Calculated properties

* DyNi2Al3 [P6/mmm, hexagonal]: PBE formation enthalpy -0.66 eV/atom